r2SCAN meta-GGA gives the 189Os Mössbauer spectrum of LuOs3B2 (P6/mmm) an isomer shift against a source of ¹⁸⁹Ir (Os) of -0.11 mm/s, a quadrupole coupling (Os) of -11.98 mm/s, a field gradient Vzz (Os) of -16.8 ×10²¹ V/m² and a field gradient's asymmetry (Os) of 0.80.

r2SCAN meta-GGA gives the 189Os Mössbauer spectrum of NdOs$_4$B$_4$ (P4$_2$/n) an isomer shift against a source of ¹⁸⁹Ir (Os) of -0.15 mm/s, a quadrupole coupling (Os) of 12.96 mm/s, a field gradient Vzz (Os) of 18.2 ×10²¹ V/m² and a field gradient's asymmetry (Os) of 0.64.

r2SCAN meta-GGA gives the 189Os Mössbauer spectrum of PrOs$_2$Si$_2$ (I4/mmm) an isomer shift against a source of ¹⁸⁹Ir (Os) of 0.19 mm/s, a quadrupole coupling (Os) of 13.47 mm/s, a field gradient Vzz (Os) of 18.9 ×10²¹ V/m² and a field gradient's asymmetry (Os) of 0.00.

r2SCAN meta-GGA gives Os-189 Mossbauer data on orthorhombic CsOsWO₆ (#74) an isomer shift against a source of ¹⁸⁹Ir (Os) of -0.01 mm/s, a quadrupole coupling (Os) of -10.97 mm/s, a field gradient Vzz (Os) of -15.4 ×10²¹ V/m² and a field gradient's asymmetry (Os) of 0.14.